Simulation summary

According to r²SCAN-D4//ωB97X-D3(BJ), the gas-phase dissociative electron attachment e⁻ + MoO2Cl(NEt2) → MoO2(NEt2)⁻ + Cl (remark: not checked against measurements) has a 0 K thermochemical limit for the reaction of 3.14 eV.
According to rev-vdW-DF2, H$_{2}$* on Mo(110) with C5H5 preadsorbed at 2.3 nm⁻² (surface cell area 1.75 nm²) (remark: an adsorbed state may be short-lived) has a minimum adsorbate–surface H–Mo distance of 1.89 Å and an intramolecular H–H bond length of the adsorbed species of 0.89 Å.
According to rev-vdW-DF2, HI* + O* → OH* + I* on an Al/Ir-terminated IrAl(110) slab (remark: this method missed its lab check; the top lies below the separated reactants or products) has an activation barrier with respect to the separately adsorbed reactants of -0.05 eV.
According to LAK on r²SCAN geometries, an O atom (bonded to 1 In, 2 Ga and 1 Zn; 3.91 Å from the defect) at interstitial H (charge -1; as H on metal; nearest metals Ga at 1.9 Å, In at 1.9 Å, Ga at 3.2 Å, Ga at 3.2 Å and Ga at 3.4 Å) in a-InGaZnO$_{4}$ (remark: such values missed their lab check; a learned potential made the glass; usually not the lowest form at this charge; includes a lasting rearrangement of the glass) has a ¹⁷O QCC (C_Q) of -2.11 MHz.
At the DFT-r2SCAN level, an O atom (neighbours Zn at 1.94 Å (which has 3 O), Zn at 1.96 Å (4 O), In at 2.16 Å (3 O), In at 2.17 Å (5 O); 2.89 Å from the defect) at an O vacancy holding one H (charge -1; as H on metal; the missing O was bonded to 3 In and 1 Zn; nearest metals Zn at 1.8 Å, In at 2.2 Å, In at 2.7 Å, In at 2.8 Å and In at 3.4 Å) in amorphous In-Ga-Zn oxide (In:Ga:Zn = 2:1:1) (remark: not checked against measurements; a learned potential made the glass; it may ionize in a larger cell; metals trap two of the electrons, and in HSE06 such forms are almost never as stable as charge +1; without the cell's charged background, about 0.2 eV higher per unit of positive charge; with the core hole its sign may differ) shows an initial-state oxygen 1s core-electron binding energy minus its mean value in the film without defects of 0.66 eV and an initial-state O 1s core-level shift (CLS) from the same atom's binding energy in the pristine structure of 1.15 eV.
At the scalar-relativistic r²SCAN level, the isolated neutral Ag–Pb diatomic system (lowest state identified, negative values mean the lead end is negative) shows a dipole at 1.5 Å internuclear separation of 0.24 D, a dipole at 1.6 Å internuclear separation of -0.07 D, a dipole at 1.8 Å internuclear separation of 0.14 D, a dipole at 2 Å internuclear separation of -0.09 D, a dipole at 2.2 Å internuclear separation of -0.15 D and a dipole at 2.4 Å internuclear separation of -0.08 D.
According to DD-r²SCAN, hydrogen at an interstitial site (H$_\text{i}$) in hexagonal lanthana (spin-polarized, total moment 0 μB at charge state +1 and 1 μB at charge state 0) (remark: one charge is never the lowest (negative U); such values missed their lab check) has a vertical electron photoionization energy of the defect in charge state 0 of 1.79 eV.
According to HSE06 ΔSCF on r²SCAN+rVV10 geometries, a surface Si atom (bonded to 3 Si, and to Nb of the adsorbate; 0.3 Å below the adsorbate-free surface's top heavy atom; one of 2 alike) beside reacted NbCl5 (split into Cl2Nb (on Si) and 3 × Cl (on Si)) on clean Si(100)-p(2×2) surface with asymmetric dimers (adsorption density 0.85 nm⁻²) (remark: its lab check passed, but had no case like this; other products may be lower) has a Si 2p3/2 binding energy (referenced to the vacuum level of the adsorbate-free surface, calibrated to one measured line) of 103.94 eV and a Si 2p3/2 BE shift from the substrate signal of -0.35 eV.
According to DD-PBE0 + transition-state theory with r²SCAN prefactors, an O vacancy in amorphous In-Ga-Zn oxide (In:Ga:Zn = 1:4:1) (174-atom sample no. 2) (remark: a learned potential made the glass; not checked against measurements) has a log10(D [cm²/s]) (q = +2, T = 100 °C) of -18.4, a log10(D [cm²/s]) (q = +2, T = 200 °C) of -14.9, a log10(D [cm²/s]) (q = +2, T = 300 °C) of -12.7 and a log10(D [cm²/s]) (q = +2, T = 400 °C) of -11.2.
According to ωB97M-V//ωB97X-D3(BJ), the gas-phase dissociative electron attachment e⁻ + SiMe3F → SiMe3 + F⁻ (remark: not checked against measurements) has a 0 K thermochemical limit for the reaction of 3.59 eV.
According to PBE0-D3(BJ) on r²SCAN+rVV10 geometries, the reaction Si-O + H2O → Si-OH + H-O of one molecule with one Si-O bond in organosilicate glass (SiCOH) with CH3/Si = 2/3 (Si$_{27}$C$_{18}$O$_{45}$H$_{54}$ model) (scission of a representative 1.61 Å bond, with 4 O around the attacked silicon and 2 Si subtending 145° at the leaving oxygen) (remark: not checked against measurements; the glass is a bond-switching model) has a relative energy ΔE of the reactant complex (free gas + empty glass = 0) of -0.43 eV.
According to non-spin-polarized r²SCAN+rVV10//rev-vdW-DF2, the reaction Al(CH3)* → Al* + CH3* on Al3Sc(111) (remark: the same calculation in rev-vdW-DF2 missed its lab check; these minima needn't be the lowest) has an E$_{a}$ (forward, from the last local minimum before the TS) of 1.385 eV and a reverse reaction barrier, E$_{b}$,rev, from the minimum reached by downhill relaxation from the TS to the product side of 0.997 eV.
According to DFT-r2SCAN, N-doped amorphous In-Ga-O (one N_O, In:Ga = 1:1) (at an O position whose bonds measured 1.88 and 1.90 Å to Ga and 2.18 Å to In before the defect was introduced) (remark: a learned potential made the glass; not checked against measurements, and a related check on crystals missed; a single hole may be bound too weakly; one site in one model; may include the glass's own relaxation) has a correlation energy U of -0.53 eV.
According to DFT-r2SCAN, a metal with a share of the trapped electrons at interstitial H (charge -1; with two electrons trapped on metals) in amorphous Ga-Zn oxide (Ga:Zn = 2:1) (remark: such values missed their lab check; a learned potential made the glass; most sites include a lasting rearrangement of the glass; most sites are probably less stable than at charge +1) has a magnitude of the ⁷¹Ga quadrupole coupling constant C_Q, averaged over 7 sites where the metal is Ga of 27.3 MHz, a minimum magnitude of C_Q(⁷¹Ga) over 7 such Ga sites of 20.9 MHz, an upper end of the range of unsigned ⁷¹Ga quadrupole couplings C_Q at 7 such gallium sites of 34.1 MHz and a SD (1σ) of absolute ⁷¹Ga C_Q values (7 Ga sites) of 4.4 MHz.
According to B2GP-PLYP-D3(BJ)//ωB97X-D3(BJ), electron ionization of gaseous TeH(NCO) with neutral loss of TeH to leave NCO⁺ and 2 free electrons (remark: not checked against measurements) has a 0 K thermochemical limit for the reaction of 14.21 eV.
According to r²SCAN+rVV10, the band of the bend of NH bonded to Al and Si (mixed with the Al-N stretch of NH bonded to Al and Si; symmetric Si-C stretch of CH3 bonded to Si; the lower in wavenumber of 2 such; one mode per cell) at the reacting site after the step N-H* + SiMe3(NMe2) → N-SiMe3* + HNMe2 on AlN(10-10), with one NH2 on each top Al and one H on each top N (0.9 nm² cell) (remark: the product may have lower forms; less sure, as it couples to atoms that were held) has a wave number (harmonic) of 555 cm⁻¹.